Computed values

CHC on Ir(111) was studied in rev-vdW-DF2, where its net atoms-in-molecules (AIM) charge of the adsorbate equals -0.43 e, its Δφ on adsorption at 1.03 nm² per adsorbate equals -0.38 eV and its highest harmonic wavenumber of the adsorbate equals 3148 cm^-1.

Within r2SCAN+rVV10, BF<sub>3</sub> on α-quartz SiO<sub>2</sub>(0001) with 9.7 geminal silanols per nm² (non-dissociative adsorption, θ = 0.70 nm⁻²) is found to have a net QTAIM charge of the adsorbate of -0.06 e and an adsorption-induced change in vacuum level, ΔE<sub>vac</sub> of 0.54 eV.

Within rev-vdW-DF2, BH<sub>3</sub> on Cl/Ru(0001) at an Cl precoverage of 5.9 atoms/nm² (supercell area of 1.02 nm²) is found to have a net atoms-in-molecules (AIM) charge of the adsorbate of -0.23 e, a work-function difference between the surface with and without the adsorbate of 0.11 eV and a highest harmonic wavenumber of the adsorbate of 2506 cm^-1.

Within r2SCAN+rVV10, SiMe3(OMe) adsorbed on TiN(111), with a full layer of O in the places of the next N, and H on one O in three (non-dissociative adsorption, θ = 1.08 nm⁻²) (remark: an idealized termination) is found to have a net QTAIM charge of the adsorbate of 0.04 e and a ΔΦ<sub>ads</sub> of -0.42 eV.

hydrogen adatom on chlorine-precovered molybdenum (110) (5.3 × 10¹⁴ Cl atoms/cm²) (supercell area of 1.12 nm²) was studied in rev-vdW-DF2, where its net atoms-in-molecules (AIM) charge of the adsorbate equals -0.42 e, its work-function difference between the surface with and without the adsorbate equals 0.02 eV and its highest harmonic wavenumber of the adsorbate equals 1278 cm^-1.

HCOO on F/Rh(111) at an F precoverage of 11.9 atoms/nm² (supercell area of 1.01 nm²) was studied in rev-vdW-DF2, where its net atoms-in-molecules (AIM) charge of the adsorbate equals -0.27 e, its work-function difference between the surface with and without the adsorbate equals -0.73 eV and its highest harmonic wavenumber of the adsorbate equals 3003 cm^-1.

Hf(NEt2)4 adsorbed on Si(100)-(2×1), with one H on each dimer atom (non-dissociative adsorption, θ = 0.42 nm⁻²) was studied in r2SCAN+rVV10, where its net QTAIM charge of the adsorbate equals -0.02 e and its adsorption-induced change in vacuum level, ΔE<sub>vac</sub> equals -0.17 eV.